At the WC level, the (11-20) surface of YLuO3 (R3c) (11.4 Å film) shows an electron affinity of 2.05 eV. At the HSE06 hybrid DFT level, a CdMgSe3Zn(010) slab (Imm2) (8.3 Å thin film) shows an electron affinity of 3.67 eV. According to PBEsol+D3(BJ), the (010) surface of Al2BAs3 (Imm2) (11.4 Å film) has an electron affinity of 4.08 eV. At the HLE17 level, a (110) film of Al2SbBi (about 9 Å thick, with P for the outermost Bi) shows an electron affinity of 4.68 eV.